DFT results

Within DFT-PBEsol, sulvanite Cu3NbS4 in P-43m is found to have a formation energy of -0.63 eV/atom. cubic LaYAl₂ intermetallic in Fm3̄m, No. 225 was studied in MS0, where its formation energy equals -0.41 eV/atom. orthorhombic WAlS₄ (tungsten aluminum sulfide) in Pmmm, No. 47 was studied in DFT-r2SCAN, where its formation energy equals -0.65 eV/atom. Within DFT-r2SCAN, Nb5Cr4 in I4/mmm is found to have a formation energy of 0.20 eV/atom. cubic Mn₆NiAl intermetallic in Pm3̄, No. 200 was studied in DFT (LDA) (remark: doubtful: it includes the strain energy of another functional's geometry), where its formation energy equals 0.67 eV/atom. Al6N5Sb in R3 was studied in vdW-DF2, where its formation energy equals -0.98 eV/atom. Within r2SCAN+rVV10, monoclinic In₃AlSb₄ (indium aluminum antimonide) in Pc, No. 7 (remark: doubtful: it includes the strain energy of another functional's geometry) is found to have a formation energy of -0.20 eV/atom. tetragonal NbRh₂ intermetallic in I4/mmm, No. 139 was studied in MACE-MPA-0 (machine-learned potential), where its formation energy equals -0.29 eV/atom. trigonal Mo1 Re2 Se4 Te2 in P3m1, No. 156 was studied in r2SCAN+rVV10, where its formation energy equals -0.17 eV/atom. Within DFT-PBEsol, monoclinic Ga3 In2 P4 Sb1 in Cm, No. 8 is found to have a formation energy of -0.24 eV/atom. Within DFT-PBEsol, tetragonal VCo₄Ga₃ intermetallic in P4/mmm, No. 123 is found to have a formation energy of -0.30 eV/atom. orthorhombic Pb₂CdSnSe₄ (lead cadmium tin selenide) in Cmmm, No. 65 was studied in AM05 (remark: doubtful: it includes the strain energy of another functional's geometry), where its formation energy equals -0.46 eV/atom. cubic LiNbIrGa intermetallic in F4̄3m, No. 216 was studied in DFT-HSE06, where its formation energy equals -0.76 eV/atom. Within DFT (LDA), ZnAl2HfN4 in I-42m is found to have a formation energy of -1.37 eV/atom. Within DFT-PBEsol, rhombohedral CaLa₂SnO₆ (calcium lanthanum tin oxide) in R3̄, No. 148 is found to have a formation energy of -2.91 eV/atom. Within DFT-PBEsol, cubic C3 Mn1 N3 Rb1 in Fm3̄m, No. 225 is found to have a formation energy of -0.17 eV/atom. rhombohedral Ni₂ZrSnO₆ (nickel zirconium tin oxide) in R3, No. 146 (moments aligned ferromagnetically) was studied in optB88-vdW (remark: doubtful: it includes the strain energy of another functional's geometry), where its formation energy equals -1.97 eV/atom. Within DFT-PBEsol, NbZn2Sn in P4/mmm is found to have a formation energy of -0.04 eV/atom. tetragonal BaRh₂Ge₂ (barium rhodium germanide) in I4/mmm, No. 139 was studied in PET-MAD-S 1.6 (machine-learned potential), where its formation energy equals -0.84 eV/atom. Within DFT (LDA), tetragonal Sc₂HfAs₃ (scandium hafnium arsenide) in I4/mmm, No. 139 (remark: doubtful: it includes the strain energy of another functional's geometry) is found to have a formation energy of -1.33 eV/atom. Within MS1, trigonal Al1 Ga5 P4 Sb2 in P3m1, No. 156 is found to have a formation energy of -0.30 eV/atom. hexagonal ZrMoSi (zirconium molybdenum silicide) in P6̄2m, No. 189 was studied in PET-OMat-S (machine-learned potential), where its formation energy equals -0.66 eV/atom. orthorhombic Ca₃Ni₂O₅ (calcium nickel oxide) in Cmmm, No. 65 was studied in DFT-PBEsol, where its formation energy equals -2.12 eV/atom. Within DFT-HSE06, orthorhombic Sr₄Al₅Zn intermetallic in Amm2, No. 38 is found to have a formation energy of -0.21 eV/atom.